When Sn9K4 (P21/c) is calculated with r2SCAN meta-GGA, the calculated min. direct gap is 1.54 eV and the calculated E_gap with SO coupling is 1.41 eV.
We ran r²SCAN+rVV10 on C9H13CuN4S4 (P-1) and found that its calculated min. direct gap is 0.87 eV.
We ran HSE06 hybrid DFT on CoBaS2 (P21/m) and found that its calculated min. direct gap is 2.23 eV.
When Pm2TeS2 (P-3m1) is calculated with HSE06 hybrid DFT (remark: 4f levels left out), the calculated min. direct gap is 2.76 eV, the calculated E_gap with SO coupling is 2.27 eV and the calculated lowest direct bandgap including spin-orbit interaction is 2.65 eV.
We ran HSE06 hybrid DFT on EuNH11B2 (Pnma) and found that its calculated min. direct gap is 3.71 eV.
When Bi4Mg2ThBa2 (C2/m) is calculated with HSE06 hybrid DFT, the calculated min. direct gap is 0.39 eV and the calculated E_gap with SO coupling is 0.00 eV.
We ran HSE06 hybrid DFT on Al2Mg2S5 (P-3m1) and found that its calculated min. direct gap is 3.20 eV and its calculated E_gap with SO coupling is 2.90 eV.
When H2Te2O3F4 (Fdd2) is calculated with r²SCAN+rVV10, the calculated min. direct gap is 5.18 eV and the calculated E_gap with SO coupling is 5.06 eV.
We ran HSE06 hybrid DFT on RbAgSeCl6 (P312) and found that its calculated min. direct gap is 3.26 eV, its calculated E_gap with SO coupling is 3.08 eV and its calculated lowest direct bandgap including spin-orbit interaction is 3.09 eV.
When C7H8O3S (P212121) is calculated with HSE06 hybrid DFT, the calculated min. direct gap is 4.52 eV and the calculated E_gap with SO coupling is 4.52 eV.
We ran HSE06 hybrid DFT on Re2ThK2N6 (C2/m) and found that its calculated min. direct gap is 2.59 eV, its calculated E_gap with SO coupling is 2.23 eV and its calculated lowest direct bandgap including spin-orbit interaction is 2.51 eV.
We ran HSE06 hybrid DFT on Ti7Ba2O16 (R-3) and found that its calculated min. direct gap is 4.08 eV and its calculated E_gap with SO coupling is 4.00 eV.
We ran HSE06 hybrid DFT on BaNaBO3 (C2/m) and found that its calculated min. direct gap is 5.53 eV and its calculated E_gap with SO coupling is 5.54 eV.
We ran HSE06 hybrid DFT on W2TeSe2S (P3m1) and found that its calculated min. direct gap is 0.32 eV and its calculated E_gap with SO coupling is 0.00 eV.
We ran HSE06 hybrid DFT on C14H16ClNO2 (P21) and found that its calculated min. direct gap is 5.37 eV and its calculated E_gap with SO coupling is 5.32 eV.
We ran HSE06 hybrid DFT on MnZnF4 (C2/c) and found that its calculated min. direct gap is 4.82 eV.
We ran HSE06 hybrid DFT on C10H14Br2ClN (P-1) and found that its calculated min. direct gap is 4.86 eV and its calculated E_gap with SO coupling is 4.69 eV.
We ran r²SCAN+rVV10 on C14H26Cl8Cu2N4O2 (P-1) and found that its calculated min. direct gap is 1.30 eV.
When LiMn2P4O14 (P1) is calculated with HSE06 hybrid DFT, the calculated min. direct gap is 1.68 eV.
We ran HSE06 hybrid DFT on VIrGe (F-43m) and found that its calculated min. direct gap is 1.89 eV, its calculated E_gap with SO coupling is 1.19 eV and its calculated lowest direct bandgap including spin-orbit interaction is 1.72 eV.
We ran HSE06 hybrid DFT on Mn5KS8 (P-1) and found that its calculated min. direct gap is 1.11 eV.
When IrGaCa2O6 (C2/m) is calculated with HSE06 hybrid DFT, the calculated min. direct gap is 1.43 eV.
We ran r²SCAN+U on Mn2Mg3O8 (Cmce) and found that its calculated min. direct gap is 1.43 eV.
When NaSc2PaO6 (R3) is calculated with HSE06 hybrid DFT, the calculated min. direct gap is 5.21 eV, the calculated E_gap with SO coupling is 5.01 eV and the calculated lowest direct bandgap including spin-orbit interaction is 5.02 eV.
When Tb3ONSe2 (C2/m) is calculated with HSE06 hybrid DFT (remark: 4f levels left out), the calculated min. direct gap is 2.93 eV.
We ran HSE06 hybrid DFT on Sn3FeCu2S8 (R-3m) and found that its calculated min. direct gap is 1.17 eV.
When C6H14O9 (C2/c) is calculated with HSE06 hybrid DFT, the calculated min. direct gap is 7.00 eV and the calculated E_gap with SO coupling is 6.95 eV.
We ran r²SCAN+U on PuKRbF6 (P-31c) and found that its calculated min. direct gap is 2.26 eV and its calculated E_gap with SO coupling is 2.06 eV.
We ran HSE06 hybrid DFT on Ga2GeS (I-42d) and found that its calculated min. direct gap is 1.57 eV and its calculated E_gap with SO coupling is 1.55 eV.
We ran HSE06 hybrid DFT on C9H14O6 (P21) and found that its calculated min. direct gap is 5.99 eV and its calculated E_gap with SO coupling is 5.98 eV.
We ran HSE06 hybrid DFT on ScNiKF6 (Imma) and found that its calculated min. direct gap is 6.04 eV.
We ran GW (G₀W₀@r²SCAN) on Mg6SeS5 (C2/m) and found that its calculated min. direct gap is 4.57 eV, its quasi-particle pole strength at the valence band top is 0.79, its quasiparticle renormalization factor Z at the CBM is 0.82, its calculated E_gap with SO coupling is 4.41 eV and its calculated lowest direct bandgap including spin-orbit interaction is 4.56 eV.